DFT results

Task: estimate the r2SCAN+rVV10 result for the CdF2(111)–Pt(111) interface.
Answer: interface distance d_int 2.31 Å